Calculated properties

Calculations on PbHgPd4Li2 in R-3m, No. 166 with DFT (r2SCAN) yield a density of states at the Fermi energy including spin-orbit interaction of 0.42 per eV per atom.

With DFT (r2SCAN), we obtain for Y2HfPt4Ga3 in P-4m2 a density of states at the Fermi energy including spin-orbit interaction of 0.58 per eV per atom.

With DFT (r2SCAN), we obtain for IrMn4Mo in F-43m, No. 216 a density of states at the Fermi energy including spin-orbit interaction of 0.75 per eV per atom.

With DFT (r2SCAN), we obtain for LiPt2Al in I4/mmm a density of states at the Fermi energy including spin-orbit interaction of 0.17 per eV per atom and an atomisation energy per atom including spin-orbit effects of 4.85 eV per atom.